First-principles data

compound; space group; system; method; remark; computed G0W0 direct quasiparticle gap [eV]
Rb2ErGaF6; No. 225; gap: G0W0; G₀W₀@r²SCAN; 4f levels left out; 7.12
K2BaMo2O8; No. 160; gap: G0W0; G₀W₀@r²SCAN; -; 7.12
SrO; P63/mmc; gap: G0W0; G₀W₀@r²SCAN; -; 5.79
NaBa2WO4N; P4mm; -; G₀W₀@r²SCAN; -; 3.11
Y2Ge2O7; No. 12; gap: G0W0; G₀W₀@r²SCAN; -; 6.81
CaMg(O2)2; No. 148; gap: G0W0; G₀W₀@r²SCAN; -; 6.97
pyrochlore Sc2Si2O7; Fd-3m; gap: G0W0; G₀W₀@r²SCAN; -; 6.87
RbCaI3; No. 62; gap: G0W0; G₀W₀@r²SCAN; -; 6.10
Ca2OBr2; No. 14; gap: G0W0; G₀W₀@r²SCAN; -; 6.36
winstanleyite (TiTe3O8); -; gap: G0W0; G₀W₀@r²SCAN; -; 4.65